formula	space group	method	result
orthorhombic Zr3B4	Immm, #71	r2SCAN	number of electrons in occupied 4d states per Zr atom 2.9; DOS-weighted average of E − EF over occupied Zr 4d states -2.29 eV; number of electrons in occupied 2p states per B atom 2.5; DOS-weighted average of E − EF over occupied B 2p states -3.59 eV
Fe2Ni6Au	C2/m	r2SCAN	cell volume per atom 12 Å^3/atom
trigonal NaCdGaF6	P-31c, #163	r2SCAN shifted to the HSE06 gap	optical absorption edge at 1 μm⁻¹ (direct transitions only) 6.99 eV; calculated offset of the absorption onset above the band gap 0.32 eV; optical absorption edge at 10 μm⁻¹ (direct transitions only) 7.74 eV; 589 nm absorption coefficient due to k-conserving transitions 0.00 per μm; ideal solar cell efficiency for a 0.5 μm thick absorber with direct absorption only 0.0 %
Ti6FeGe2	P-62m	r2SCAN	density of states at the Fermi level 0.77 per eV per atom